1. hydrolytic cleavage of the silicon–germanium bond of the SiGe model compound SiH₃-GeH₃ by H₃O⁺ in aqueous acid, with 3 extra water molecules treated explicitly, 1 mol L⁻¹ etchant, direct pathway involving no adduct: ωB97M-V/C-PCM//B3LYP-D4 (remark: this method missed its lab check; the change with temperature is unreliable; probably too high, as the hydronium must stay beside the bond; ωB97M-V's barriers for Ge and SiGe are far above those from measured etch rates) log10 of the Eyring rate per bond in s⁻¹ (80 °C, 1 mol/L of etchant) -14.2, log10 of the Eyring rate per bond in s⁻¹ (160 °C, 1 mol/L of etchant) -10.9
2. α-TeO₂, substitutional vanadium impurity at the tellurium site: hybrid DFT (HSE06) distance from the V atom to its nearest neighbour, O (charge +1) 1.62 Å, displacement of the V atom from the lattice site (charge +1) 0.33 Å, distance from the V atom to its nearest neighbour, O (charge 0) 1.72 Å, displacement of the V atom from the lattice site (charge 0) 0.39 Å, distance from the V atom to its nearest neighbour, O (charge -1) 1.79 Å, displacement of the V atom from the lattice site (charge -1) 0.27 Å